First-principles data

[r2SCAN meta-GGA] Co2Rh (I4/mmm): ΔE_f = -0.01 eV per atom
[r2SCAN+DMFT at 600 K with a fixed double counting, paramagnetic] cubic Ni₄CoY (F-43m), double counting: fixed, bands: r2scan, kelvin: 600: energy gap from paramagnetic DMFT = 0.0 eV, maximum single-axis long-lived local moment of the paramagnetic phase from DMFT = 1.70 Bohr magnetons, largest single-axis instantaneous local moment from dynamical mean-field theory = 1.87 Bohr magnetons
[r2SCAN+rVV10] monoclinic IrCr₂Se₅ (C2/c): ΔE_f = -0.58 eV per atom
[r2SCAN+U] monoclinic Ni₂Sr₂KO₆ (C2/c): incompressibility = 113 GPa
[r2SCAN meta-GGA] Mn4Ni2PdCu9 (P4/mmm): ΔE_f = -0.10 eV per atom
[r2SCAN meta-GGA] Fe3Al2Si (P-3m1) (remark: the magnetic order is undecided): largest atom-resolved magnetic moment = 1.12 Bohr magnetons, μ_0M_s = 0.00 T, absolute value of the spin polarization at E_F = 0.00 %, magnetic energy difference ΔE = E_other − E_FM (lowest-energy other order) = -2 meV per magnetic atom
[r2SCANh] tetragonal V₂AlO₄ (I4₁md): largest atom-resolved magnetic moment = 1.81 Bohr magnetons, μ_0M_s = 0.00 T, magnetic energy difference ΔE = E_other − E_FM (lowest-energy other order) = -229 meV per magnetic atom
[r2SCAN meta-GGA] monoclinic Ga₅Ge₂ (C2/m): crystallographic density D_x = 5.10 g/cm3, signed distance to the hull of all other phases (positive above) = 29 meV atom⁻¹, energy of cohesion = 3.11 eV per atom
[r2SCAN meta-GGA] Ni4Al6O15(BO3) (Pm): incompressibility = 186 GPa
[r2SCAN meta-GGA] Na2SrSi4 (I-42m): ΔE_f = -0.09 eV per atom
[r2SCAN meta-GGA] trigonal Mg₂Gd₂O₅ (P-3m1): magnetic moment = 0.00 μB/atom
[r2SCAN meta-GGA] tetragonal HfAu₂O₅ (I4₁/amd): magnetic moment = 0.00 μB/atom